- Ba2MgSi2O7 (P-421m): HSE06 calculated band gap 6.35 eV [measured: Ba2MgSi2O7 (phase not stated): band gap 7.44 eV (approximate, host of Eu-doped phosphor, photoluminescence excitation)]